[r2SCAN+D3(BJ)] Y2ScGe2 [P4/mbm], (101) surface, 9.1 Å film: average DOS within approximately ±0.2 eV of the Fermi level = 0.715 states/eV per atom
[HSE06] intermetallic PdAg4Sn, slab cut parallel to the (100) plane, about 9 Å thick (on the ordered crystal's own axes), with Cu for the outermost Ag: average DOS within approximately ±0.2 eV of the Fermi level = 0.323 states/eV per atom